Calculations on a Ga atom (bonded to 5 O at 1.84 to 2.17 Å) in amorphous In-Ga oxide (In:Ga = 1:2) (defect-free, quenched sample 6) with r²SCAN with semicore states (remark: such values missed their lab check; a learned potential made the glass) yield a C_Q (e²qQ/h) of ⁷¹Ga of -14.0 MHz.

With DFT-HSE06, we obtain for a Be atom occupying a Hf lattice site in hafnium(IV) silicate (HfSiO4) (I4_1/amd, tetragonal) a nearest-neighbour distance dNN of Be (neighbour: O), charge +3 of 1.54 Å, an off-center distance of the Be dopant, charge state +3 of 1.16 Å, a nearest-neighbour distance dNN of Be (neighbour: O), charge +2 of 1.55 Å, an off-center distance of the Be dopant, charge state +2 of 1.12 Å, a nearest-neighbour distance dNN of Be (neighbour: O), charge 0 of 1.55 Å and an off-center distance of the Be dopant, charge state 0 of 1.17 Å.